Calculated properties

monoclinic RhOSe (space group P2₁/c) was studied in r2SCAN+rVV10, where its magnetic moment equals 0.0 μB/atom. ZrNbMn2B8 (space group P2/m) was studied in r2SCAN meta-GGA, where its density equals 6.04 g/cc, its formation energy with respect to competing phases equals 64 meV per atom, its cohesive energy equals 6.25 eV per atom and its N(E_F) equals 0.29 per eV per atom.